Simulation summary

a-InGaZnO₄ model prepared by cooling at 270 K/ps, Ga atom (with a share of the trapped electrons; neighbours O at 1.89, 1.92, 2.09 and 2.28 Å; nearest metal In at 3.01 Å; 1.72 Å from the defect) at an O vacancy (charge 0; the missing O was bonded to 2 In and 1 Ga; nearest metals Ga at 1.7 Å, In at 2.0 Å, In at 2.5 Å, Zn at 2.9 Å and In at 3.0 Å); HSE06 ΔSCF on r²SCAN geometries (remark: not checked against measurements; a learned potential made the glass); Ga 2p chemical shift in binding energy, referenced to the average of all Ga sites in the defect-free film: -0.18 eV
amorphous Ga2O3, Ga atom (neighbours O at 1.87, 1.88 and 1.97 Å; H at 1.57 Å; nearest metal Ga at 3.07 Å; 1.57 Å from the defect) at interstitial H (charge -1; as H on metal; nearest metals Ga at 1.6 Å, Ga at 2.2 Å, Ga at 2.5 Å, Ga at 2.6 Å and Ga at 3.2 Å); HSE06 ΔSCF on r²SCAN geometries (remark: not checked against measurements; a learned potential made the glass; usually not the lowest form at this charge; includes a lasting rearrangement of the glass; without the cell's charged background, about 0.2 eV higher per unit of positive charge); Ga 2p chemical shift in binding energy, referenced to the average of all Ga sites in the defect-free film: 0.11 eV
gallium zinc oxide (amorphous, 2 Ga per 1 Zn), Ga atom (neighbours O at 1.85, 1.87 and 1.92 Å; H at 1.58 Å; nearest metal Zn at 2.81 Å; 1.58 Å from the defect) at an O vacancy holding one H (charge +1; as H on metal; the missing O was bonded to 2 Ga and 1 Zn; nearest metals Ga at 1.8 Å, Zn at 2.2 Å, Ga at 2.8 Å, Ga at 3.1 Å and Ga at 3.3 Å); HSE06 ΔSCF on r²SCAN geometries (remark: not checked against measurements; a learned potential made the glass; without the cell's charged background, about 0.2 eV higher per unit of positive charge); Ga 2p chemical shift in binding energy, referenced to the average of all Ga sites in the defect-free film: -0.11 eV
amorphous phase of In-Ga-Zn-O with 1:3:6 cation stoichiometry, Ga atom (with a share of the trapped electrons; neighbours O at 1.82, 1.85 and 1.91 Å; nearest metal Zn at 2.59 Å; 1.65 Å from the defect) at an O vacancy (charge 0; the missing O was bonded to 2 Ga and 2 Zn; nearest metals Ga at 1.4 Å, Ga at 1.6 Å, Zn at 2.1 Å, Zn at 2.5 Å and Zn at 3.3 Å); r²SCAN ΔSCF (remark: not checked against measurements; a learned potential made the glass); Ga 2p chemical shift in binding energy, referenced to the average of all Ga sites in the defect-free film: -0.55 eV
amorphous phase of In-Ga-Zn-O with 1:1:2 cation stoichiometry, Ga atom (neighbours O at 1.82, 1.83, 1.85 and 1.91 Å; nearest metal Ga at 2.91 Å; 2.4 Å from the defect) at interstitial H (charge +1; as a hydroxyl; nearest metals Ga at 2.4 Å, Ga at 2.6 Å, In at 2.8 Å, Zn at 3.1 Å and In at 3.3 Å); LAK ΔSCF on r²SCAN geometries (remark: not checked against measurements; a learned potential made the glass; without the cell's charged background, about 0.2 eV higher per unit of positive charge); Ga 2p chemical shift in binding energy, referenced to the average of all Ga sites in the defect-free film: 0.27 eV
amorphous phase of In-Ga-Zn-O with 2:2:1 cation stoichiometry, Ga atom (neighbours O at 1.84, 1.86, 1.88, 2.00 and 2.24 Å; nearest metal In at 2.83 Å), defect-free, melt-quenched sample 1; LAK ΔSCF on r²SCAN geometries (remark: not checked against measurements; a learned potential made the glass); Ga 2p chemical shift in binding energy, referenced to the average of all Ga sites in the defect-free film: -0.07 eV
GaAs, S replacing As, charge +1, atom: Ga with 3 As at 2.44 Å and 1 S at 2.49 Å, 2.5 Å from the defect; PBEsol ΔSCF on r²SCAN geometries (remark: such values missed their lab check, which had only other elements; one k-point can split like atoms by about 0.3 eV); Ga 2p core-level binding energy shift from the defect-free crystal: 0.57 eV
amorphous phase of In-Ga-Zn-O with 1:2:1 cation stoichiometry, Ga atom (with a share of the trapped electrons; neighbours O at 1.89, 1.94 and 1.95 Å; nearest metal In at 2.81 Å; 1.81 Å from the defect) at an O vacancy holding one H (charge -1; as H on metal; the missing O was bonded to 1 In, 2 Ga and 1 Zn; nearest metals Ga at 1.8 Å, In at 2.0 Å, In at 2.2 Å, Zn at 2.5 Å and In at 3.2 Å); r²SCAN ΔSCF (remark: not checked against measurements; a learned potential made the glass; the structure isn't a minimum in HSE06; metals trap two of the electrons, and in HSE06 such forms are almost never as stable as charge +1; without the cell's charged background, about 0.2 eV higher per unit of positive charge); Ga 2p chemical shift in binding energy, referenced to the average of all Ga sites in the defect-free film: -0.81 eV
indium gallium oxide (amorphous, 3 In per 1 Ga), Ga atom (neighbours O at 1.85, 1.86 and 1.92 Å; H at 1.57 Å; nearest metal In at 3.15 Å; 1.57 Å from the defect) at an O vacancy holding one H (charge +1; as H on metal; the missing O was bonded to 2 In and 1 Ga; nearest metals Ga at 1.8 Å, In at 2.6 Å, In at 2.6 Å, Ga at 2.9 Å and In at 3.6 Å); LAK ΔSCF on r²SCAN geometries (remark: not checked against measurements; a learned potential made the glass; without the cell's charged background, about 0.2 eV higher per unit of positive charge); Ga 2p chemical shift in binding energy, referenced to the average of all Ga sites in the defect-free film: 0.29 eV
amorphous phase of In-Ga-Zn-O with 2:1:1 cation stoichiometry, Ga atom (with a share of the trapped electrons; neighbours O at 1.91, 1.94 and 2.02 Å; nearest metal Zn at 2.48 Å; 1.62 Å from the defect) at an O vacancy (charge 0; the missing O was bonded to 1 Ga and 2 Zn; nearest metals Ga at 1.6 Å, Zn at 1.6 Å, Zn at 2.8 Å, Zn at 3.0 Å and Zn at 3.3 Å); HSE06 ΔSCF on r²SCAN geometries (remark: not checked against measurements; a learned potential made the glass); Ga 2p chemical shift in binding energy, referenced to the average of all Ga sites in the defect-free film: -0.35 eV
amorphous phase of In-Ga-Zn-O with 4:2:3 cation stoichiometry, Ga atom (neighbours O at 1.80, 1.84 and 1.93 Å; H at 1.58 Å; nearest metal Zn at 2.95 Å; 1.58 Å from the defect) at an O vacancy holding one H (charge +1; as H on metal; the missing O was bonded to 1 In, 1 Ga and 2 Zn; nearest metals Ga at 1.7 Å, Zn at 2.1 Å, In at 2.5 Å, Zn at 2.8 Å and Zn at 3.5 Å); HSE06 ΔSCF on r²SCAN geometries (remark: not checked against measurements; a learned potential made the glass; without the cell's charged background, about 0.2 eV higher per unit of positive charge); Ga 2p chemical shift in binding energy, referenced to the average of all Ga sites in the defect-free film: 0.38 eV
wurtzite GaN (P63mc), P on N's site, charge 0, atom: Ga with 3 N at 1.94 Å and 1 P at 2.20 Å, 2.2 Å from the defect; r²SCAN ΔSCF (remark: such values missed their lab check, which had only other elements); Ga 2p core-level binding energy shift from the defect-free crystal: -0.14 eV; initial-state component of the gallium 2p XPS chemical shift, referenced to the defect-free host: 0.10 eV; final-state term of the Ga 2p CLS (referenced to the defect-free bulk): -0.24 eV
amorphous phase of In-Ga-Zn-O with 3:2:1 cation stoichiometry, Ga atom (neighbours O at 1.82, 1.85, 1.85 and 1.86 Å; nearest metal Ga at 2.90 Å; 2.41 Å from the defect) at interstitial H (charge +1; as a hydroxyl; nearest metals Ga at 2.4 Å, Zn at 2.5 Å, Ga at 3.1 Å, In at 3.2 Å and Zn at 3.7 Å); LAK ΔSCF on r²SCAN geometries (remark: not checked against measurements; a learned potential made the glass; without the cell's charged background, about 0.2 eV higher per unit of positive charge); Ga 2p chemical shift in binding energy, referenced to the average of all Ga sites in the defect-free film: 0.37 eV
amorphous phase of In-Ga-Zn-O with 5:1:6 cation stoichiometry, Ga atom (with a share of the trapped electrons; neighbours O at 1.92, 1.93 and 1.94 Å; nearest metal Zn at 2.46 Å; 1.74 Å from the defect) at an O vacancy (charge 0; the missing O was bonded to 1 In, 1 Ga and 1 Zn; nearest metals Zn at 1.5 Å, Ga at 1.7 Å, In at 2.7 Å, Zn at 3.2 Å and Zn at 3.4 Å); LAK ΔSCF on r²SCAN geometries (remark: not checked against measurements; a learned potential made the glass; it may ionize in a larger cell); Ga 2p chemical shift in binding energy, referenced to the average of all Ga sites in the defect-free film: -0.97 eV
Si, defect pair of a substitutional Te dopant and a substitutional Ga dopant, charge +1, atom: Ga with 3 Si at 2.36 Å and 1 Te at 2.72 Å, part of the defect; HSE06 ΔSCF on r²SCAN geometries (remark: such values missed their lab check, which had only other elements; one k-point can split like atoms by about 0.3 eV); ΔEB(Ga 2p) relative to Ga_Si (q = -1): 1.26 eV
gallium zinc oxide (amorphous, 5 Ga per 1 Zn), Ga atom (with a share of the trapped electrons; neighbours O at 1.90, 1.91 and 2.09 Å; nearest metal Ga at 2.54 Å; 1.79 Å from the defect) at an O vacancy holding one H (charge -1; as H on metal; the missing O was bonded to 2 Ga and 1 Zn; nearest metals Ga at 1.2 Å, Ga at 1.8 Å, Zn at 2.5 Å, Ga at 3.3 Å and Ga at 3.3 Å); HSE06 ΔSCF on r²SCAN geometries (remark: not checked against measurements; a learned potential made the glass; metals trap two of the electrons, and in HSE06 such forms are almost never as stable as charge +1; without the cell's charged background, about 0.2 eV higher per unit of positive charge); Ga 2p chemical shift in binding energy, referenced to the average of all Ga sites in the defect-free film: -0.97 eV